First-principles data

Compound & Space group & System & Method & Remark & Result \\
\hline
Mo₃W & Pm3̄n & - & DFT-PBEsol & - & density of states within about 0.4 eV of the Fermi level 0.614 states/eV per atom \\
Hf₄PdPt & P4/mmm & Ti_Hf (next to 9 Hf, 1 Pd and 4 Pt), with 12.5% titanium & DFT-HSE06 & - & density of states within about 0.4 eV of the Fermi level 0.495 states/eV per atom \\
BiSe₃Te₄Y₈ & R3̄m & neutral Seᵢ, cell size N_atoms = 32 & BEEF-vdW & - & density of states within about 0.4 eV of the Fermi level 0.446 states/eV per atom \\
Cu₄KS₃ & P4/mmm & - & DFT-r2SCAN & - & density of states within about 0.4 eV of the Fermi level 0.510 states/eV per atom \\
Pd7In & Fm-3m & Pb substituting for In, 1 in 4 & DFT-HSE06 & - & density of states within about 0.4 eV of the Fermi level 0.902 states/eV per atom \\
MoRh₂ & Cmcm & neutral Rh_Mo, cell size N_atoms = 36 & DFT-HSE06 & - & density of states within about 0.4 eV of the Fermi level 0.559 states/eV per atom \\
Al₂NbNi & P4/mmm & Si_Al, 1 out of 16 & DFT-HSE06 & - & density of states within about 0.4 eV of the Fermi level 0.277 states/eV per atom \\
Au₄GaPt₂Sn₅ & P1 & closely spaced dopants & DFT-HSE06 & - & density of states within about 0.4 eV of the Fermi level 0.301 states/eV per atom \\
C₅HfZr₄ & I4/mmm & - & DFT-PBEsol & - & density of states within about 0.4 eV of the Fermi level 0.144 states/eV per atom \\
Co₂Ni₃Pt₂ & R3m & - & DFT-r2SCAN & - & density of states within about 0.4 eV of the Fermi level 1.006 states/eV per atom; spin polarisation near the Fermi level -70.02 %; largest spin moment on one atom 2.083 μB \\
Cu₂TeY₂ & P6̄m2 & Co_Cu (site 2 of 2), 1 out of 12 & DFT-PBEsol & - & density of states within about 0.4 eV of the Fermi level 0.648 states/eV per atom \\
Cr₄Nb₄Sn & Imm2 & - & DFT-PBEsol & - & density of states within about 0.4 eV of the Fermi level 0.896 states/eV per atom; energy of mixing from Nb8Sn and Cr8Sn in the I4/mmm structure 59.21 meV/atom \\
SrCuSi3 & I4mm & In substituting for Si (5-fold site), 1 in 27 & DFT-r2SCAN & - & density of states within about 0.4 eV of the Fermi level 0.208 states/eV per atom \\
Bi₂Ge₃S₆ & R3m & - & DFT (LDA) & - & density of states within about 0.4 eV of the Fermi level 0.202 states/eV per atom \\
purple plague (Al₂Au) & Fm3̄m & - & DFT (LDA) & - & density of states within about 0.4 eV of the Fermi level 0.293 states/eV per atom \\
NbCuIn2 & P4/mmm & neutral In-on-Nb antisite, 32-atom cell & DFT-PBEsol & - & density of states within about 0.4 eV of the Fermi level 0.390 states/eV per atom \\
FeHf₆Se₂ & P31m & - & DFT-r2SCAN & - & density of states within about 0.4 eV of the Fermi level 0.604 states/eV per atom \\
Sr2LiAg3Al2Se8 & P2 & - & DFT-PBEsol & - & density of states within about 0.4 eV of the Fermi level 0.294 states/eV per atom; energy of mixing from SrAg2AlSe4 and SrLi2AlSe4 in the I222 structure -8.578 meV/atom \\
Pd₂RuSc₃ & P4/mmm & - & DFT-r2SCAN & - & density of states within about 0.4 eV of the Fermi level 0.473 states/eV per atom \\
SrRh2SiGe & Cmme & - & DFT-HSE06 & - & density of states within about 0.4 eV of the Fermi level 0.368 states/eV per atom \\
BaMg6Ag2 & P4/mmm & In substituting for Mg (site 2 of 3), 4.17% In & r2SCAN+SOC & - & density of states within about 0.4 eV of the Fermi level 0.465 states/eV per atom \\
AuIr₂Zn₃ & C2/m & - & optPBE-vdW & - & density of states within about 0.4 eV of the Fermi level 0.236 states/eV per atom \\
InGa4P3NSb & Cm & - & DFT-PBEsol & doubtful & density of states within about 0.4 eV of the Fermi level 0.051 states/eV per atom \\
Cu3AsS4 & I-42m & - & DFT-HSE06 & - & density of states within about 0.4 eV of the Fermi level 0.017 states/eV per atom \\